DFT results

Al$_2$O$_3$ (aluminum oxide) in #12 / DFT-PBEsol / theoretical smallest direct gap 4.537 eV; vs observed: Al2O3 (α, R-3c): band gap 8.8 eV (300 K)
RbSnH in P21/m / DFT-PBEsol / theoretical smallest direct gap 0.555 eV